Computed values

amorphous phase of In-Ga-Zn-O with 4:1:1 cation stoichiometry, In atom (bonded to 6 O at 2.08 to 2.45 Å), defect-free, quenched sample 7 by HSE06 on r2SCAN geometries (remark: such values missed their lab check, which had only other elements; a learned potential made the glass) => quadrupole coupling C_Q of ¹¹⁵In -226 MHz
Ga₂O₃ in the amorphous state, O atom (bonded to 2 Ga; 3.52 Å from the defect) at an O vacancy (charge 0; the missing O was bonded to 3 Ga; nearest metals Ga at 2.1 Å, Ga at 2.1 Å, Ga at 2.3 Å, Ga at 3.0 Å and Ga at 3.2 Å) by r²SCAN (remark: not checked against measurements; a learned potential made the glass; with the core hole its sign may differ) => initial-state O 1s binding-energy shift (relative to its element's mean in the defect-free film) -0.66 eV, initial-state O 1s binding-energy shift (relative to the same atom without the defect) -0.29 eV
2nd TS for Ge-Si cleavage with OH⁻(aq) as the etching species and the Ge(SiH₃)(OH)₂-SiH₃ cluster standing in for SiGe, 4 further explicit waters, etchant at 1 mol/L, associative path; at this point: Ge-Si breaks by B3LYP-D4/C-PCM => Ge-Si distance (bond to the leaving group) 3.325 Å, magnitude of the imaginary frequency 53 cm-1
amorphous In-Ga-Zn oxide (In:Ga:Zn = 2:3:1), O atom (bonded to 1 In and 2 Ga at 1.81 to 2.17 Å), defect-free, quenched sample 5 by HSE06 on r2SCAN geometries (remark: such values missed their lab check; a learned potential made the glass) => quadrupole coupling C_Q of ¹⁷O 6.12 MHz
amorphous In-Ga-O with In:Ga = 2:1, In atom (bonded to 6 O; to 5 O without the defect; 2.54 Å from the defect) at an O vacancy (charge +2; the missing O was bonded to 3 In; nearest metals In at 1.8 Å, In at 2.1 Å, In at 2.5 Å, In at 3.3 Å and Ga at 3.3 Å) by HSE06 on r2SCAN geometries (remark: such values missed their lab check, which had only other elements; a learned potential made the glass; includes a lasting rearrangement of the glass) => quadrupole coupling C_Q of ¹¹⁵In 136 MHz
amorphous Ga-Zn-O with Ga:Zn = 5:1, O atom (neighbours Ga at 1.82 Å (which has 4 O), Ga at 1.88 Å (4 O), Zn at 1.99 Å (4 O)), defect-free, quenched sample 3, 1 eV broadening, energy scale calibrated to ZnO's measured peak by r2SCAN with a full core hole (remark: not checked against measurements; a learned potential made the glass) => peak cross-section of the O K-edge absorption (1st of 4 peaks) 1.28 Mb, peak cross-section of the O K-edge absorption (2nd of 4 peaks) 0.99 Mb, peak cross-section of the O K-edge absorption (3rd of 4 peaks) 0.50 Mb, peak cross-section of the O K-edge absorption (4th of 4 peaks) 0.43 Mb
hydroxylated m-HfO₂(-111) with 2.3 terminal and 2.3 bridging OH groups per nm², band of the umbrella of CH3 bonded to In (2 modes per cell) at the reacting site after the step O-H* + InMe3 → O-InMe2* + CH4, 1.3 nm² cell by rev-vdW-DF2 (remark: not checked against measurements; the product may have lower forms) => infrared intensity (per cell, field normal to the surface) 1.0 km/mol
the reaction H2* + Cl* → HCl* + H* on Al/Cu-terminated η2-CuAl(001) (axes b < c < a) by harmonic transition-state theory on RPBE//rev-vdW-DF2 => log10 of the forward rate constant in s⁻¹ (200 °C, per site at unit coverages) -7.9, log10 of the forward rate constant in s⁻¹ (300 °C, per site at unit coverages) -4.6, log10 of the forward rate constant in s⁻¹ (400 °C, per site at unit coverages) -2.3, log10 of the backward rate constant in s⁻¹ (300 °C, per site at unit coverages) 9.5
ZnTe:Br (F-43m, N_Br = 2.8×10²⁰ cm⁻³, 1.56% of Te sites), periodic array of neutral dopants, at the undoped r2SCAN+rVV10 lattice, no spin-orbit coupling by TASK on r2SCAN geometries (remark: the same calculation in HSE06 missed its lab check; the Fermi level is uncertain; the sampled k-points may miss some valleys) => Fermi level above the valence band edge 2.999 eV, rise of the absorption edge 0.419 eV
4H-SiC (P63mc), Mg on Si's site next to N on C's site, 4H polytype, charge 0, spin 1/2, on the hexagonal site of C and the quasi-cubic site of Si, about C1 symmetry, nucleus: Si with 4 C at 1.85 to 1.89 Å, 1.85 Å from the atom with the most spin by DD-PBE0 on HSE06 geometries (remark: the isotropic part lacks core polarization) => isotropic ²⁹Si hyperfine coupling a 25.6 MHz, axial ²⁹Si hyperfine coupling b (A∥ = a + 2b) 0.39 MHz
C_3≡Si• defect near the interface of SiO₂ on the polar faces of 4H-SiC, 0.8 Å into the 4H-SiC from interface 1, the Si face, (0001), of 4H-SiC against SiO2, total charge 0, reaction: Si-H + H′2 → Si-H′ + HH′ by r2SCAN+rVV10 (remark: one path at one site in one model; an end point may not be fully relaxed; the same calculation in HSE06 missed its lab check) => energy of the transition state relative to the neutral passivated site alone and H2 in the gas 2.64 eV
amorphous In-Ga-O with In:Ga = 1:1, O atom (bonded to 1 In and 2 Ga; 3.62 Å from the defect) at an O vacancy with one H 3.3 Å away (charge -1; as H on metal; the missing O was bonded to 1 In and 2 Ga; the metals nearest to the vacant site are In at 1.5 Å, Ga at 1.7 Å, Ga at 2.7 Å, Ga at 3.5 Å and In at 3.7 Å) by LAK on r2SCAN geometries (remark: such values missed their lab check; a learned potential made the glass; metals trap two of the electrons, and in HSE06 such forms are almost never as stable as charge +1) => quadrupole coupling C_Q of ¹⁷O 5.20 MHz
CH₂CH₂OH(ads) on Ru(0001) at a preadsorbed p-cymene coverage of 0.6 nm⁻², 1.59 nm² cell, cymene: p-cymene by rev-vdW-DF2 => shortest bond from adsorbate C to surface Ru 2.16 Å, shortest bond from adsorbate O to surface Ru 2.23 Å, longest C-H bond length within the adsorbate 1.11 Å, C-C bond length within the adsorbate 1.51 Å, C-O bond length within the adsorbate 1.47 Å, O-H bond length within the adsorbate 0.98 Å
the third transition state in the aqueous cleavage of the Si-C bond of SiF3-CH2Cl (a cluster model of a low-k film, as made or after a plasma) by HF2⁻, 3 further explicit waters, etchant at 1 mol/L, associative path; at this point: Si-C breaks and 2 H transfers by ωB97M-V/SMD//B3LYP-D4 => Si-C Wiberg bond order (bond to the leaving group) 0.29, intrinsic atomic orbital charge on the central Si 2.00 e, intrinsic atomic orbital charge on the leaving C -0.71 e
aluminium nitride (#186), brittle cleavage parallel to the (11-22) crystallographic plane, wurtzite structure, a corrugated cut whose sides interlock by 0.31 Å, with Al outermost on one side and N on the other by r²SCAN (remark: not checked against measurements; may depend on the slab's thickness) => relaxed work of separation (both faces together, in the 1×1 cell) 7.62 J/m²
polar orthorhombic (Pca21) ZrO2 with Sr on 6.25% of the cation sites and Mo on 6.25% of the cation sites, stress-free, one quasi-random Zr28Sr2Mo2O64 cell, uniform polarization reversal with oxygen crossing the cation planes, through Pbcm by GGA-PBEsol (remark: the same calculation in r2SCAN+rVV10 missed its lab check; real films switch at far lower fields) => intrinsic coercive field from the path's steepest slope (forward) 14.3 MV/cm, intrinsic coercive field from the path's steepest slope (backward) 13.6 MV/cm
hydroxylated anatase TiO₂(001) surface (4.7 terminal OH/nm²), N atom (bonded to 2 C and Hf; one of 2 alike) of intact adsorbed Hf(NMe2)4, coverage 0.78 per nm² by r2SCAN ΔSCF on r2SCAN+rVV10 geometries (remark: not checked against measurements; the real surface's full reconstruction is left out; at best metastable, as a reacted form is lower) => core-level N 1s binding-energy shift (relative to N bonded to 2 C and Hf in gaseous Hf(NMe2)4) -0.03 eV, initial-state part of the N 1s shift (relative to N bonded to 2 C and Hf in gaseous Hf(NMe2)4) 1.14 eV, final-state (screening) part of the N 1s shift (relative to N bonded to 2 C and Hf in gaseous Hf(NMe2)4) -1.17 eV
amorphous In-Ga oxide (In:Ga = 1:2), In atom (bonded to 6 O; to 7 O without the defect; 2.45 Å from the defect) at an O vacancy (charge +2; the missing O was bonded to 2 In and 2 Ga; nearest metals In at 2.0 Å, Ga at 2.3 Å, Ga at 2.4 Å, In at 2.5 Å and In at 3.5 Å) by LAK on r2SCAN geometries (remark: such values missed their lab check, which had only other elements; a learned potential made the glass) => quadrupole coupling C_Q of ¹¹⁵In -148 MHz
α-quartz silicon(IV) oxide, zirconium–sulfur complex (Zr_Si–S_O), net spin 0 μB at charge +2 and 1 μB at charge +1, in a metastable form at charge +2 by HISS (remark: it has rearranged away from the named sites; a lower electronic state was found; such values missed their lab check) => vertical emission energy if radiative (electron capture at charge +2) 3.63 eV, vertical photoionization energy (hole release from charge +2) 5.34 eV
α-aluminum(III) oxide, oxygen–chlorine complex (Oᵢ–Cl_O), charge 0, spin 1/2, about C1 symmetry, nucleus: Al with 7 O at 1.86 to 2.17 Å, 1.86 Å from the atom with the most spin by DD-PBE0 on HSE06 geometries (remark: this charge is never the stable one; the isotropic part lacks core polarization) => isotropic ²⁷Al hyperfine coupling a -35.8 MHz, axial ²⁷Al hyperfine coupling b (A∥ = a + 2b) 0.83 MHz
organosilicate glass (SiCOH) with one methyl group to each Si (modelled as Si22C22O33H66), reaction Si-CH3 + HBr → Si-Br + CH4 of one molecule with one Si-CH3 bond, at the bond with the lowest transition state found by r2SCAN on r2SCAN+rVV10 geometries (remark: barely checked against measurements; the glass is a bond-switching model; probably about 0.2 eV too low, to judge by coupled cluster on molecules) => activation barrier (from the molecule's lowest state beside the bond) 1.32 eV
the reaction HCOOH* → HCO* + OH* on Mo(110) precovered with 1.8 CH2CHCHCH2 per nm², 1.12 nm² cell by optB88-vdW//rev-vdW-DF2 (remark: the same calculation in rev-vdW-DF2 missed its lab check on clean surfaces' barriers; the layer has a lower arrangement that the search missed; any barrier to entering the layer is left out) => energy of the transition state relative to the gas-phase reactant -1.53 eV
Al(CH₃)₂Cl* → Al(CH₃)Cl* + CH₃* over NiAl(110) terminated by Al and Ni, PF₃ precoverage 3.2 nm⁻², 0.94 nm² cell by optB88-vdW//rev-vdW-DF2 (remark: the same calculation in rev-vdW-DF2 missed its lab check on clean surfaces' barriers) => energy of the transition state relative to the gas-phase reactant -0.52 eV, energy of the transition state less that on the clean surface, both relative to the gas 0.40 eV
Ni2Si (Pnma), Br trapped at a vacancy of Si, Br next to 10 Ni, including the vacancy's formation, Br taken from Br2 gas, removed Si referred to the pure element by r2SCAN+rVV10 on rescaled r2SCAN geometries (remark: not checked against measurements) => solution energy (without zero-point energy) 4.37 eV, solution energy (with zero-point energy from r2SCAN) 4.39 eV